At the PBE+D3(BJ) level, Cd2Li2NP [R3m, #160] shows an average DOS within approximately ±0.2 eV of the Fermi level of 0.053 states/eV per atom.
According to TPSS, NbTaS4 [P-6m2, #187] has an average DOS within approximately ±0.2 eV of the Fermi level of 0.831 states/eV per atom.
According to PBEsol, SnAgN [P6_3mc, #186] (remark: doubtful) has an average DOS within approximately ±0.2 eV of the Fermi level of 0.045 states/eV per atom.
At the PBE level, Bi3Sr2Ba3 [P-4m2, #115] shows an average DOS within approximately ±0.2 eV of the Fermi level of 0.606 states/eV per atom.
According to PBEsol, Zr5Al2C3 [R-3m] (-0.8% biaxial strain in the (11-20) plane) has an average DOS within approximately ±0.2 eV of the Fermi level of 0.310 states/eV per atom, a strain energy per atom of 2.013 meV per atom and an average of the two in-plane principal stresses (tension taken as positive) of -2.537 GPa.
According to PBE, rock-salt InP [Fm-3m] has an average DOS within approximately ±0.2 eV of the Fermi level of 0.553 states/eV per atom, an orientationally averaged unscreened plasma frequency of 6.400 eV and a direction-averaged ρλ of 10.01 10⁻¹⁶ Ω m².
According to PBE, WAs2 [C2/m] (-1.6% biaxial strain in the (010) plane) has an average DOS within approximately ±0.2 eV of the Fermi level of 0.406 states/eV per atom, a strain energy per atom of 9.253 meV per atom and an average of the two in-plane principal stresses (tension taken as positive) of -5.385 GPa.
At the r²SCAN level, SnAgCu2 [Fm-3m, #225] ((001) in-plane biaxial strain of +2.25%, no out-of-plane cell relaxation) shows an average DOS within approximately ±0.2 eV of the Fermi level of 0.216 states/eV per atom, a mean carrier speed at the Fermi energy of 12.50 10⁵ m/s, a strain energy per atom of 10.22 meV per atom and an average of the two in-plane principal stresses (tension taken as positive) of 4.599 GPa.